DFT results

Formula, Symmetry, Functional, Result
rhombohedral Ca3SnCl8, "R-3m, rhombohedral", r2SCAN+rVV10, formation energy -2.37 eV/atom
orthorhombic V6Mn5Ni, "Immm, orthorhombic", r²SCAN, plasma frequency 4.22 eV; rms Fermi velocity 3.79 ×10⁵ m/s; resistivity times mean free path 11.8 ×10⁻¹⁶ Ω m²; lowest plasma frequency 4.16 eV; highest plasma frequency 4.26 eV; resistivity times mean free path along best axis 10.8 ×10⁻¹⁶ Ω m²
triclinic C12H12ClCuN4O4S4, "P-1, triclinic", r2SCAN+rVV10, "electrons per atom (filled shells, Cu 3d) 9.6; band centre from the valence band top (filled shells, Cu 3d) -0.69 eV; electrons per atom (filled shells, C 2p) 2.7; band centre from the valence band top (filled shells, C 2p) -5.75 eV; electrons per atom (filled shells, O 2p) 4.7; band centre from the valence band top (filled shells, O 2p) -3.74 eV"
triclinic C28H38Cl2Cu2N2P2PtS2, "P-1, triclinic", r2SCAN+rVV10, field gradient Vzz (N) -7.77 ×10²¹ V/m²; field gradient's asymmetry (N) 0.02; quadrupole coupling size (N) 3.84 MHz; highest NQR line (N) 2.90 MHz; field gradient Vzz (Cu) -6.21 ×10²¹ V/m²; field gradient's asymmetry (Cu) 0.93
orthorhombic Ag3WCl8, "C222, orthorhombic", HSE06, calculated least direct gap 1.19 eV
triclinic Ca(VO)2(PO4)2·4H2O, "P1, triclinic", r2SCAN+U, mean Bader charge (Ca) 1.69 e; mean Bader charge (V) 2.19 e; mean Bader charge (H) 0.64 e; mean Bader charge (P) 3.88 e; mean Bader charge (O) -1.35 e
monoclinic SrVO2(PO4), "P2_1/c, monoclinic", r²SCAN, electron mass (along b) 9.8 m_e; electron mass (at 41° from a) 11 m_e; electron mass (at 41° from the normal to the ab plane) 22 m_e
triclinic PdAg2Au2, "P-1, triclinic", HSE06, calculated band gap 0.00 eV
cubic Mg3Mn2Ga, "Fd-3m, cubic", r²SCAN, states at the Fermi level 0.38 per eV per atom
monoclinic CsLiCdBr4, "P2_1/m, monoclinic", r2SCAN+SOC, valence spin splitting 0.00 meV; valence spin splitting coefficient α 0.00 eV Å; conduction spin splitting 0.00 meV; conduction spin splitting coefficient α 0.00 eV Å
tetragonal La2MgPd3Sb4, "P-4m2, tetragonal", r²SCAN, resistivity times mean free path along worst axis 227 ×10⁻¹⁶ Ω m²
monoclinic HfPd8In2, "C2/m, monoclinic", r²SCAN, plasma frequency 3.74 eV; rms Fermi velocity 4.40 ×10⁵ m/s; resistivity times mean free path 17.0 ×10⁻¹⁶ Ω m²; lowest plasma frequency 3.53 eV; highest plasma frequency 3.91 eV; resistivity times mean free path along best axis 15.2 ×10⁻¹⁶ Ω m²
shandite-type Ni3Sn2S2, "R-3m, rhombohedral", r²SCAN, permittivity at 633 nm (ε1) -1.6; permittivity at 633 nm (ε2) 17
tetragonal Mn14FeCo, "P4/mmm, tetragonal", r²SCAN, "electrons per atom (filled shells, Mn 3d) 5.6; band centre from the Fermi level (filled shells, Mn 3d) -3.24 eV; electrons per atom (filled shells, Fe 3d) 6.8; band centre from the Fermi level (filled shells, Fe 3d) -2.40 eV; electrons per atom (filled shells, Co 3d) 7.9; band centre from the Fermi level (filled shells, Co 3d) -2.12 eV"
orthorhombic K2Cu2Br5, "Ima2, orthorhombic", r2SCAN+rVV10, net magnetic moment 0.07 μB/atom
orthorhombic ZrNb5, "Cmmm, orthorhombic", r²SCAN, reflectance (450 nm) 53 %; reflectance (550 nm) 52 %; reflectance (633 nm) 59 %; reflectance (650 nm) 61 %
orthorhombic SrNiPtAl5, "Imm2, orthorhombic", r²SCAN, field gradient Vzz (Sr) 7.08 ×10²¹ V/m²; field gradient's asymmetry (Sr) 0.22; quadrupole coupling size (Sr) 52.2 MHz; highest NQR line (Sr) 8.67 MHz; field gradient Vzz (Ni) 1.21 ×10²¹ V/m²; field gradient's asymmetry (Ni) 0.86
orthorhombic Hf5Ru6Zn, "Immm, orthorhombic", r²SCAN, interband ε2 (0.5 eV) 45; interband ε2 (0.75 eV) 24; interband ε2 (1 eV) 18; interband ε2 (1.25 eV) 16; interband ε2 (1.5 eV) 19; interband ε2 (2 eV) 20
Sc4RhPd2Zn, R-3m, r²SCAN, interband ε2 (0.5 eV) 84; interband ε2 (0.75 eV) 39; interband ε2 (1 eV) 22; interband ε2 (1.25 eV) 13; interband ε2 (1.5 eV) 9.5; interband ε2 (2 eV) 7.3
monoclinic SrCa4P8, "C2/m, monoclinic", r²SCAN, hole mass (at 3° from a) 0.53 m_e; hole mass (along b) 0.62 m_e; hole mass (at 3° from the normal to the ab plane) 2.6 m_e
monoclinic RbAm2Cl8, "C2/m, monoclinic", r2SCAN+rVV10, calculated whole band gap of the insulating spin 3.51 eV
tetragonal SrCaMo2O8, "I-4m2, tetragonal", HSE06, calculated band gap 5.36 eV
BaAu4Sn, Cmcm, r²SCAN, colour CIELAB (L*) 81; colour CIELAB (a*) 3; colour CIELAB (b*) 8; colour CIELAB (C*) 8
orthorhombic LaBO3, "Ama2, orthorhombic", r²SCAN, electron density of states mass 1.2 m_e; effective density of conduction states at 300 K 3.3e+19 per cm³; distance to the next conduction band 0.16 eV; hole mass 1.2 m_e; hole density of states mass 2.0 m_e; effective density of valence states at 300 K 7.1e+19 per cm³